First-principles data

a-InGaO (In:Ga = 1:5), O atom (neighbours Ga at 1.90 Å (which has 4 O), Ga at 1.93 Å (4 O), Ga at 1.98 Å (4 O); 3.88 Å from the defect) at an O vacancy (charge +2; the missing O was bonded to 3 Ga; nearest metals Ga at 2.0 Å, Ga at 2.1 Å, Ga at 2.5 Å, In at 3.0 Å and Ga at 3.3 Å); r2SCAN with a full core hole (remark: such values missed their lab check; a learned potential made the glass); ΔE_onset (O K-edge XAS, relative to the same atom without the defect) 0.14 eV; O K-edge XANES centroid shift (same atom, with defect minus without) -0.17 eV
a-InGaZnO (In:Ga:Zn = 1:4:1), O atom (neighbours Ga at 1.81 Å (which has 4 O), Zn at 1.92 Å (4 O), Zn at 1.97 Å (4 O); 2.63 Å from the defect) at an O vacancy (charge +2; the missing O was bonded to 2 Ga and 2 Zn; nearest metals Ga at 2.0 Å, Zn at 2.4 Å, Ga at 2.8 Å, Zn at 2.9 Å and Zn at 3.3 Å); LAK with a full core hole on r2SCAN geometries (remark: such values missed their lab check; a learned potential made the glass); ΔE_onset (O K-edge XAS, relative to the same atom without the defect) -0.05 eV; O K-edge XANES centroid shift (same atom, with defect minus without) -0.06 eV
amorphous Ga-Zn oxide (Ga:Zn = 1:5), O atom (neighbours Ga at 1.85 Å (which has 4 O), Zn at 1.97 Å (4 O), Zn at 2.01 Å (4 O), Zn at 2.03 Å (3 O); 3.35 Å from the defect) at an O vacancy (charge 0; the missing O was bonded to 4 Zn; nearest metals Zn at 1.5 Å, Zn at 1.7 Å, Zn at 2.4 Å, Zn at 2.9 Å and Zn at 3.0 Å); r2SCAN with half a core hole (remark: such values missed their lab check; a learned potential made the glass; includes a lasting rearrangement of the glass); ΔE_onset (O K-edge XAS, relative to the same atom without the defect) -0.18 eV; O K-edge XANES centroid shift (same atom, with defect minus without) -0.10 eV
amorphous In-Ga-Zn oxide (In:Ga:Zn = 3:2:1), O atom (of a hydroxyl; neighbours Ga at 1.93 Å (which has 4 O), In at 2.33 Å (6 O), In at 2.60 Å (6 O); H at 0.973 Å; 0.97 Å from the defect) at interstitial H (charge +1; as a hydroxyl; nearest metals Ga at 2.4 Å, Zn at 2.7 Å, In at 2.7 Å, Ga at 2.8 Å and In at 3.2 Å); r2SCAN with a full core hole (remark: such values missed their lab check; a learned potential made the glass); ΔE_onset (O K-edge XAS, relative to the same atom without the defect) 2.01 eV; O K-edge XANES centroid shift (same atom, with defect minus without) 0.76 eV
a-InZnO (In:Zn = 1:2), O atom (of a hydroxyl; neighbours Zn at 1.92 Å (which has 4 O), Zn at 2.02 Å (4 O), In at 2.34 Å (6 O); H at 1.031 Å; 1.03 Å from the defect) at interstitial H (charge +1; as a hydroxyl; nearest metals Zn at 2.3 Å, Zn at 2.4 Å, Zn at 2.5 Å, In at 2.6 Å and Zn at 2.7 Å); LAK with a full core hole on r2SCAN geometries (remark: such values missed their lab check; a learned potential made the glass; includes a lasting rearrangement of the glass); ΔE_onset (O K-edge XAS, relative to the same atom without the defect) 1.67 eV; O K-edge XANES centroid shift (same atom, with defect minus without) 1.21 eV
a-GaZnO (Ga:Zn = 1:1), O atom (of a hydroxyl; neighbours Ga at 1.87 Å (which has 4 O), Zn at 2.00 Å (4 O); H at 0.966 Å; 0.97 Å from the defect) at interstitial H (charge +1; as a hydroxyl; nearest metals Ga at 2.4 Å, Zn at 2.6 Å, Ga at 3.2 Å, Zn at 3.4 Å and Zn at 3.6 Å); LAK with a full core hole on r2SCAN geometries (remark: such values missed their lab check; a learned potential made the glass; includes a lasting rearrangement of the glass); ΔE_onset (O K-edge XAS, relative to the same atom without the defect) 1.52 eV; O K-edge XANES centroid shift (same atom, with defect minus without) 0.89 eV
low-density amorphous InGaZnO4 (5.53 g/cm³), O atom (neighbours Ga at 1.81 Å (which has 4 O), Ga at 1.86 Å (3 O), In at 2.14 Å (6 O); 3.06 Å from the defect) at an O vacancy (charge 0; the missing O was bonded to 1 Ga and 2 Zn; nearest metals Ga at 1.4 Å, Zn at 1.8 Å, Ga at 2.9 Å, Zn at 3.1 Å and Ga at 3.8 Å); r2SCAN with half a core hole (remark: such values missed their lab check; a learned potential made the glass); ΔE_onset (O K-edge XAS, relative to the same atom without the defect) -0.31 eV; O K-edge XANES centroid shift (same atom, with defect minus without) -0.05 eV
a-InGaZnO (In:Ga:Zn = 1:2:1), O atom (neighbours Ga at 1.81 Å (which has 4 O), In at 2.07 Å (4 O), In at 2.42 Å (6 O); 2.03 Å from the defect) at an O vacancy (charge +2; the missing O was bonded to 1 In and 2 Ga; nearest metals Ga at 2.0 Å, In at 2.4 Å, Ga at 3.0 Å, Ga at 3.1 Å and Ga at 3.2 Å); LAK with a full core hole on r2SCAN geometries (remark: such values missed their lab check; a learned potential made the glass); ΔE_onset (O K-edge XAS, relative to the same atom without the defect) -0.35 eV; O K-edge XANES centroid shift (same atom, with defect minus without) -0.23 eV